Calculated properties

Compound  Space group  System  Functional  Workfunction [eV]  measured
hcp Cu  P63/mmc, #194  (0001) face, 10.3 Å film  r²SCAN  4.86  Cu (phase not stated): work function 4.59 eV (one particular crystal face)